{"compound": "ordered ZrAsTe0.5Se0.5", "space_group": "Imm2", "method": "HSE06", "theoretical band gap [eV]": 0.00}
{"compound": "YCo4Al8", "space_group": "I4/mmm", "method": "r²SCAN", "theoretical band gap [eV]": 0.00}
{"compound": "C2O3F6", "space_group": "P-1", "method": "HSE06", "theoretical band gap [eV]": 7.40}
{"compound": "TiCo3Ir2Al2", "space_group": "P-4m2", "method": "r²SCAN", "theoretical band gap [eV]": 0.00}